DFT-r2SCAN gives S occupying Sc sites at the coincidence-lattice interface of Al₃Sc(111) against Ta-terminated TaN(0001) (WC structure) (areal solute density 1/0.87 nm⁻², commensurate 1:4 surface cells, θ = 0°, ε(TaN) = -1.6%, -1.6%) (remark: not checked against measurements; an idealized interface, with no sites tried inside the TaN; the host has moments that may be an artifact; the conductor would break within itself first) an E_seg at the TaN fracture surface vs. a bulk Al₃Sc substitutional site (negative = bound) of -4.03 eV.
DFT-r2SCAN predicts that Cl substituting for Al at the metastable form of the coincidence interface of Al3Sc(111) with N-terminated wurtzite AlN(000-1) (areal solute density 1/1.16 nm⁻², commensurate 4:13 surface cells, θ = 13.9°, ε(AlN) = 3.2%, 3.2%) (remark: not checked against measurements; an idealized interface, with no sites tried inside the AlN; the clean interface may be only metastable; the fracture surfaces are metastable; the conductor would break within itself first) has a substitutional-solute segregation energy to the Al₃Sc fracture surface from bulk Al₃Sc (negative for favorable segregation) of -4.82 eV.
DFT-r2SCAN predicts that Al substituting for Sc at the Al₃Sc(111)/Ti-terminated TiN(111) coincidence interface (one antisite atom per 0.87 nm², 1:4 coincidence of surface cells, 0° rotation, TiN strained by -3.4% and -3.4%) (remark: not checked against measurements; an idealized interface, with no sites tried inside the TiN; the conductor would break within itself first) has a ΔE_seg^s, bulk Al₃Sc substitutional site → Al₃Sc fracture surface, antisite atom (negative if segregation is favored) of -0.88 eV.
DFT-r2SCAN gives an atom of silicon replacing scandium at the coincidence interface joining the (111) face of Al₃Sc to the (0001) face of ruthenium (area per solute 0.87 nm², surface cell ratio 3:13, relative rotation 16.1°, residual Ru strain 2.7% / 2.7%) (remark: not checked against measurements; an idealized interface, with no sites tried inside the Ru; the conductor would break within itself first) a free-surface segregation energy from a substitutional site in bulk Al3Sc (negative if bound) (solute on the Ru fracture surface) of -2.09 eV.